Simulation summary

At the PET-MAD-S 1.6 (machine-learned potential) level, ordered In₀.₇₅Al₀.₂₅P₀.₇₅As₀.₂₅ (space group Aem2) shows a ΔEf of -0.45 eV per atom.
At the DFT-PBE level, HfSnSO₃ (space group Cm) shows a ΔEf of -2.02 eV per atom.
At the PET-OMat-S+D3(BJ) (machine-learned potential) level, HfGeSi₄N₈ (space group Pm) shows a ΔEf of -1.04 eV per atom.
At the LAK level, CsSrCl₃ (space group Cm) (remark: doubtful) shows a ΔEf of -2.68 eV per atom.